Within r2SCAN+D3(BJ)+SOC, an atomically thin sheet of Sn2PtS6 (C2/m) (1-layer slab) is found to have an E_vac − E_VBM of 6.63 eV.
Pd2NiAu3Sn6 (C2/m) was studied in WC, where its density of states within about 0.4 eV of the Fermi energy equals 0.401 states/eV per atom.
LaOs2B2 (Fddd) was studied in SCAN+rVV10, where its density of states within about 0.4 eV of the Fermi energy equals 0.418 states/eV per atom.
CrCl2I (Cmcm) was studied in HSE (remark: not the ground state), where its directionally averaged hole effective mass (harmonic mean) equals 3.479 m_e and its maximum site-projected spin moment equals 2.961 μ_B.
A v_Y[0] center (site 1 of 2) in Y3Ag2Si4 (C2/m) (27-atom supercell, elemental reference states) was studied in LDA (remark: doubtful: it includes the strain energy of another functional's geometry), where its formation energy equals 4.20 eV.
Within optB88-vdW, Rh3Ni2 (I4/mmm) is found to have a density of states within about 0.4 eV of the Fermi energy of 1.654 states/eV per atom.
A Sr_Ca center (site 2 of 2) in two-layer pseudowollastonite (monocalcium silicate) (1/6 substitution) was studied in TM, where its calculated largest eigenvalue gap in the neighborhood of the Fermi level equals 4.635 eV and its calculated electronic gap between occupied and empty levels equals 4.635 eV.
An atomically thin sheet of PtSe4 (P21/c) (1-layer slab) was studied in r2SCAN+D3(BJ)+SOC, where its density of states within about 0.2 eV of the Fermi energy equals 0.320 states/eV per atom.
The (11-20) surface of InAl3Sb4 (R3m) (11.1 Å film) was studied in r²SCAN, where its surface formation energy equals 0.57 J m-2.
Within PBEsol+DMFT, Co7Pt6 (R-3m) is found to have a largest lasting magnetic moment of any d shell in the paramagnetic regime of 1.309 μ_B, a largest instantaneous d-shell magnetic moment of 1.788 μ_B and a m*/m_band of 2.894.
The (100) surface of Ti3PdAl2 (Cmmm) (5.7 Å film) was studied in r²SCAN, where its calculated energy band gap equals 0.00 eV.
Within Stillinger-Weber (force field), CdHgZn2S4 (I-4) is found to have a Hill-averaged shear modulus G_H of 28.39 GPa, an E_Hill of 75.47 GPa, a frequency of the highest optical mode at Γ in the computed cell of 454.2 cm-1, an energy relative to the composition-weighted average of HgZnS2 and CdZnS2 in their I-42d forms of 0.024 meV atom⁻¹, a Hill-averaged Poisson ratio of 0.329 and an aggregate compressional wave velocity V_P of 4.573 km/s.